Relaxed structures from a DFT study of the aqueous equilibrium [WO2(C3H2O4)(OH)(H2O)]⁻ + C3H4O4 ⇌ [WO2(C3H3O4)2(OH)]⁻ + H2O; ligand, in any protonation state: malonate

They can include metastable forms and fragments. Learned potentials proposed many of the starting structures.

A dissolved species (6 C, 9 H, 12 O and 1 W atoms, charge -1, singlet), relaxed in B3LYP-D4 in a continuum of water:
28
pbc="F F F"
W 1.166 0.664 1.802
O -1.707 4.368 -0.627
C -1.563 3.155 -0.669
O -2.227 2.38 0.171
C -0.659 2.483 -1.686
C 0.5 1.709 -1.086
O 0.616 1.798 0.205
O 1.262 1.055 -1.799
H -0.255 3.24 -2.371
H -1.249 1.771 -2.286
O 0.135 -0.886 0.569
C -1.018 -1.061 0.026
O -1.905 -0.201 -0.063
C -1.276 -2.429 -0.592
C -0.385 -3.601 -0.216
O 0.774 -3.339 0.367
O -0.709 -4.75 -0.471
H -2.323 -2.714 -0.424
H -1.169 -2.3 -1.685
O 2.72 0.034 0.197
O -0.284 0.94 2.711
O 2.293 1.832 2.416
O 1.889 -0.881 2.673
H -2.017 1.398 0.089
H 0.818 -2.351 0.535
H 2.88 -0.924 0.172
H 2.364 0.284 -0.696
H 1.33 -1.673 2.737

A dissolved species (6 C, 7 H, 11 O and 1 W atoms, charge -1, singlet), relaxed in B3LYP-D4 in a continuum of water:
25
pbc="F F F"
W -0.703 1.597 1.497
O 1.157 -2.217 -1.378
C 0.279 -2.706 -0.5
O 0.613 -3.367 0.466
C -1.145 -2.336 -0.825
C -1.55 -1.005 -0.203
O -0.667 -0.397 0.491
O -2.71 -0.584 -0.392
H -1.293 -2.262 -1.912
H -1.819 -3.112 -0.435
O -0.388 2.251 -0.388
C 0.541 2.138 -1.306
O 0.455 2.735 -2.372
C 1.699 1.21 -1.015
C 2.188 1.158 0.417
O 1.295 1.295 1.365
O 3.369 0.964 0.678
H 1.347 0.189 -1.251
H 2.536 1.436 -1.685
O -2.521 1.525 1.076
O -0.677 0.515 3.056
O -0.671 3.119 2.288
H 2.065 -2.448 -1.102
H -0.613 -0.45 2.956
H -2.786 0.75 0.473

A dissolved species (6 C, 7 H, 11 O and 1 W atoms, charge -1, singlet), relaxed in B3LYP-D4 in a continuum of water:
25
pbc="F F F"
W 0.74 -0.043 2.035
O 0.706 -0.719 -0.075
C 1.416 -0.459 -1.096
O 2.391 0.335 -1.093
C 1.008 -1.163 -2.378
C 1.902 -1.017 -3.599
O 1.68 -1.643 -4.624
O 2.922 -0.18 -3.521
H 0.874 -2.236 -2.173
H 0.008 -0.79 -2.659
O -0.984 -1.127 1.926
C -2.27 -0.945 1.832
O -3.059 -1.881 1.814
C -2.785 0.488 1.797
C -1.954 1.441 0.995
O -0.724 1.418 0.953
O -2.646 2.344 0.34
H -2.748 0.859 2.84
H -3.83 0.51 1.47
O 0.351 0.781 3.514
O 2.023 1.214 1.399
O 1.724 -1.385 2.531
H 2.936 0.211 -2.59
H -2.048 2.961 -0.129
H 2.366 1.025 0.488

A dissolved species (6 C, 9 H, 12 O and 1 W atoms, charge -1, singlet), relaxed in B3LYP-D4 in a continuum of water:
28
pbc="F F F"
W -1.292 -0.343 -2.254
O -1.196 -1.402 -0.348
C -0.413 -2.25 0.205
O 0.562 -2.783 -0.359
C -0.747 -2.616 1.646
C -1.485 -1.502 2.347
O -2.664 -1.526 2.643
O -0.694 -0.457 2.608
H -1.386 -3.511 1.627
H 0.182 -2.856 2.181
O -0.322 1.086 -0.855
C 0.873 1.393 -0.566
O 1.882 0.891 -1.13
C 1.046 2.409 0.547
C 2.449 2.888 0.881
O 2.637 3.76 1.715
O 3.463 2.322 0.25
H 0.424 3.291 0.329
H 0.621 1.969 1.465
O -1.93 -1.763 -3.02
O -0.886 0.717 -3.569
O 0.714 -1.116 -2.328
O -2.914 0.416 -1.587
H -1.213 0.253 3.033
H 3.091 1.647 -0.402
H 1.341 -0.407 -1.996
H 0.794 -1.878 -1.669
H -2.935 1.368 -1.397

A dissolved species (6 C, 7 H, 11 O and 1 W atoms, charge -1, singlet), relaxed in B3LYP-D4 in a continuum of water:
25
pbc="F F F"
W -0.82 -0.781 1.871
O 0.392 1.668 -3.453
C -0.889 1.935 -3.274
O -1.538 2.515 -4.132
C -1.522 1.499 -1.963
C -0.658 0.734 -0.975
O -1.265 0.344 0.082
O 0.548 0.523 -1.209
H -1.905 2.403 -1.46
H -2.412 0.895 -2.199
O 0.255 -1.917 0.585
C 1.459 -1.938 0.072
O 1.739 -2.669 -0.87
C 2.514 -1.082 0.738
C 2.072 0.255 1.293
O 0.884 0.318 1.836
O 2.824 1.223 1.288
H 3.361 -0.94 0.057
H 2.877 -1.666 1.605
O -0.402 -1.676 3.266
O -2.358 -1.75 1.332
O -1.667 0.7 2.697
H 0.722 1.177 -2.626
H -2.592 -2.581 1.778
H -1.621 0.811 3.661

A dissolved species (6 C, 5 H, 10 O and 1 W atoms, charge -1, singlet), relaxed in B3LYP-D4 in a continuum of water:
22
pbc="F F F"
W 0.757 0.259 -0.672
O -1.164 -0.29 -0.926
C -1.836 -1.382 -1.202
O -3.058 -1.412 -1.168
C -1.023 -2.59 -1.621
C 0.313 -2.787 -0.938
O 1.015 -1.701 -0.667
O 0.754 -3.895 -0.686
H -1.625 -3.5 -1.524
H -0.796 -2.446 -2.694
O 0.085 2.081 -0.347
C -0.343 2.794 0.691
O -1.055 3.766 0.517
C 0.146 2.371 2.056
C 0.051 0.882 2.361
O 0.292 0.07 1.379
O -0.21 0.496 3.499
H -0.369 2.951 2.83
H 1.222 2.622 2.094
O 2.517 0.476 -0.021
O 1.077 0.594 -2.32
H 3.249 0.641 -0.641

A dissolved species (6 C, 5 H, 10 O and 1 W atoms, charge -1, singlet), relaxed in B3LYP-D4 in a continuum of water:
22
pbc="F F F"
W -0.843 1.154 0.261
O -0.362 2.066 -1.42
C 0.734 2.245 -2.142
O 0.776 3.116 -2.995
C 1.886 1.294 -1.903
C 2.241 1.001 -0.45
O 1.269 0.981 0.403
O 3.411 0.776 -0.138
H 2.771 1.648 -2.442
H 1.586 0.325 -2.344
O -0.468 -0.746 -0.651
C -0.724 -1.979 -0.392
O -0.493 -2.907 -1.167
C -1.394 -2.278 0.951
C -0.996 -1.371 2.063
O -0.827 -0.14 1.942
O -0.849 -1.932 3.224
H -1.253 -3.325 1.24
H -2.477 -2.107 0.798
O -2.524 0.976 -0.14
O -0.844 2.473 1.387
H -0.621 -1.272 3.913

A dissolved species with 12 outer waters (6 C, 33 H, 24 O and 1 W atoms, charge -1, singlet), relaxed in B3LYP-D4 in a continuum of water:
64
pbc="F F F"
W 0.977 1.804 0.862
O -1.908 5.65 -1.299
C -1.738 4.448 -1.432
O -2.396 3.597 -0.662
C -0.805 3.872 -2.48
C 0.38 3.109 -1.916
O 0.485 3.124 -0.621
O 1.168 2.529 -2.664
H -0.429 4.683 -3.118
H -1.363 3.172 -3.123
O 0.069 0.422 -0.659
C -1.137 0.193 -1.029
O -2.053 1.034 -1.039
C -1.452 -1.232 -1.437
C -0.332 -2.087 -1.991
O 0.902 -1.625 -1.908
O -0.554 -3.18 -2.494
H -1.806 -1.738 -0.521
H -2.293 -1.256 -2.142
O 2.638 1.504 -0.668
O -0.568 1.867 1.663
O 1.951 2.949 1.728
O 1.683 0.191 1.569
H -2.163 2.631 -0.817
H 0.886 -0.759 -1.393
H 3.113 0.624 -0.633
H 2.312 1.694 -1.581
H 1.121 -0.663 1.635
O -2.309 -1.973 2.218
H -2.559 -1.022 2.302
H -2.9 -2.313 1.505
O -4.142 -2.692 0.251
H -3.781 -3.156 -0.538
H -4.307 -1.764 -0.024
O 3.124 -3.131 -1.198
H 2.431 -2.703 -1.74
H 3.679 -3.631 -1.816
O 1.103 -4.223 0.394
H 0.407 -4.424 -0.25
H 1.873 -3.952 -0.155
O -3.108 -4.209 -1.873
H -2.235 -3.868 -2.165
H -3.665 -4.178 -2.666
O 3.892 -0.728 -0.013
H 3.278 -0.679 0.745
H 3.702 -1.594 -0.437
O -3.05 0.703 2.274
H -3.607 0.629 1.472
H -2.227 1.154 1.985
O 1.9 2.178 5.165
H 2.485 1.569 4.655
H 1.91 1.826 6.067
O 3.473 0.469 3.634
H 2.867 0.346 2.866
H 4.232 0.952 3.273
O -4.461 0.084 -0.134
H -3.702 0.445 -0.646
H -5.251 0.518 -0.49
O 0.378 -1.992 1.861
H 0.62 -2.768 1.301
H -0.613 -1.99 1.928
O 4.65 3.464 -0.241
H 5.275 3.307 -0.964
H 3.95 2.791 -0.374

A dissolved species with 12 outer waters (6 C, 33 H, 24 O and 1 W atoms, charge -1, singlet), relaxed in B3LYP-D4 in a continuum of water:
64
pbc="F F F"
W -0.005 0.757 0.444
O -2.913 4.269 -2.167
C -2.705 3.06 -2.2
O -3.371 2.256 -1.4
C -1.703 2.45 -3.157
C -0.502 1.824 -2.471
O -0.497 1.909 -1.177
O 0.388 1.279 -3.126
H -1.35 3.217 -3.859
H -2.189 1.653 -3.744
O -0.867 -0.764 -0.826
C -2.006 -1.072 -1.315
O -2.946 -0.288 -1.528
C -2.209 -2.552 -1.633
C -0.905 -3.28 -1.87
O -0.215 -3.682 -0.82
O -0.479 -3.489 -3.001
H -2.737 -2.986 -0.769
H -2.849 -2.65 -2.518
O 1.656 0.249 -0.982
O -1.556 0.989 1.217
O 1.007 2.024 1.127
O 0.681 -0.693 1.428
H -3.108 1.279 -1.458
H -0.595 -3.392 0.076
H 1.91 -0.721 -1.012
H 1.41 0.523 -1.899
H 0.16 -1.54 1.498
O 6.646 -1.309 -0.522
H 7.122 -2.123 -0.302
H 5.801 -1.365 -0.009
O 4.282 -1.416 0.876
H 4.024 -0.489 1.088
H 3.601 -1.743 0.25
O -0.901 -2.859 1.528
H -0.806 -3.505 2.245
H -1.76 -2.362 1.694
O 3.74 1.241 1.528
H 2.822 1.527 1.347
H 3.855 1.383 2.48
O -2.721 -0.797 4.663
H -2.05 -1.382 5.046
H -2.253 0.064 4.507
O -3.012 -1.333 1.963
H -2.977 -1.201 2.942
H -2.63 -0.504 1.605
O 1.167 1.984 3.97
H 1.642 1.164 4.177
H 1.176 2.03 2.991
O 2.361 -2.299 -0.965
H 1.572 -2.782 -0.661
H 2.499 -2.643 -1.883
O -1.608 1.597 3.97
H -1.683 1.465 3.002
H -0.639 1.713 4.104
O 2.279 -3.333 -3.493
H 1.321 -3.521 -3.376
H 2.696 -4.202 -3.59
O -4.624 5.246 -0.17
H -4.553 6.21 -0.233
H -4.029 4.907 -0.876
O 2.251 3.678 -0.882
H 2.047 3.186 -1.692
H 1.834 3.145 -0.177

A dissolved species with 12 outer waters (6 C, 29 H, 22 O and 1 W atoms, charge -1, singlet), relaxed in B3LYP-D4 in a continuum of water:
58
pbc="F F F"
W 1.325 0.385 -0.919
O 1.282 -0.831 0.66
C 0.486 -1.644 1.29
O 0.924 -2.421 2.137
C -0.998 -1.575 1.025
C -1.45 -1.158 -0.345
O -0.714 -0.582 -1.167
O -2.692 -1.406 -0.588
H -1.399 -0.812 1.719
H -1.473 -2.524 1.302
O -0.05 1.618 0.193
C -1.153 2.194 -0.144
O -2.082 2.392 0.654
C -1.34 2.638 -1.583
C -0.142 2.604 -2.494
O 0.711 1.625 -2.36
O 0.001 3.435 -3.391
H -2.084 1.954 -2.028
H -1.789 3.638 -1.594
O 1.939 -0.749 -2.076
O 2.712 1.264 -0.384
H -3.075 -0.882 -1.414
O -4.547 1.961 -0.657
H -3.748 2.179 -0.128
H -5.192 1.63 -0.012
O 3.406 -3.708 1.82
H 2.624 -3.139 1.981
H 3.084 -4.613 2.042
O 3.705 -3.392 -0.866
H 3.609 -3.562 0.108
H 4.155 -4.176 -1.215
O 5.216 -1.097 -1.154
H 4.702 -1.934 -1.052
H 6.127 -1.341 -0.936
O -3.737 0.019 -2.373
H -4.504 -0.398 -2.798
H -4.105 0.74 -1.792
O 0.399 1.299 3.002
H -0.546 1.181 3.241
H 0.36 1.366 2.027
O 0.974 3.888 3.771
H 0.116 4.326 3.865
H 0.753 2.963 3.502
O -2.388 1.267 3.158
H -2.316 1.628 2.243
H -2.852 0.422 3.061
O -1.821 5.522 -3.852
H -2.702 5.121 -3.881
H -1.216 4.771 -3.668
O -0.187 -4.912 2.697
H 0.101 -3.982 2.557
H -0.59 -4.921 3.578
O 2.254 -6.17 2.436
H 1.353 -5.796 2.599
H 2.541 -6.516 3.295
O 2.305 3.142 -4.982
H 1.494 3.253 -4.439
H 2.232 3.817 -5.672

A dissolved species with 12 outer waters (6 C, 29 H, 22 O and 1 W atoms, charge -1, singlet), relaxed in B3LYP-D4 in a continuum of water:
58
pbc="F F F"
W 0.857 -0.47 0.168
O -0.011 -1.894 1.24
C -1.206 -2.27 1.632
O -1.354 -3.28 2.306
C -2.392 -1.394 1.275
C -2.321 -0.747 -0.077
O -1.251 -0.331 -0.552
O -3.432 -0.616 -0.719
H -2.401 -0.569 2.012
H -3.322 -1.961 1.392
O 0.013 0.8 1.634
C -0.411 2.012 1.657
O -0.713 2.581 2.719
C -0.573 2.74 0.339
C 0.462 2.461 -0.726
O 1.015 1.272 -0.769
O 0.749 3.308 -1.565
H -1.538 2.403 -0.084
H -0.646 3.82 0.502
O 1.133 -1.377 -1.296
O 2.398 -0.523 0.975
H -3.262 -0.179 -1.659
O 2.662 3.658 1.559
H 2.775 2.848 2.106
H 1.963 4.172 2.014
O 4.431 -2.22 -0.043
H 3.74 -1.637 0.332
H 4.796 -2.686 0.724
O 1.044 -4.673 2.868
H 0.205 -4.199 2.683
H 0.783 -5.427 3.415
O 1.2 2.067 -4.048
H 1.128 2.572 -3.207
H 0.863 2.668 -4.731
O 3.009 1.323 3.076
H 2.798 0.635 2.416
H 2.244 1.323 3.698
O -0.094 -3.601 -2.533
H -0.325 -3.264 -3.429
H 0.381 -2.856 -2.112
O 0.777 1.418 4.757
H 0.158 1.836 4.114
H 0.886 2.071 5.464
O -2.951 0.418 -2.977
H -3.475 0.021 -3.69
H -1.998 0.229 -3.203
O 0.54 5.076 2.847
H 0.752 5.268 3.773
H -0.024 4.273 2.879
O -2.399 -3.754 -1.042
H -3.042 -3.174 -1.475
H -1.587 -3.688 -1.601
O -0.703 -2.439 -5.008
H -1.643 -2.514 -5.232
H -0.604 -1.537 -4.62
O -0.36 -0.128 -3.574
H 0.186 0.668 -3.799
H 0.087 -0.533 -2.807
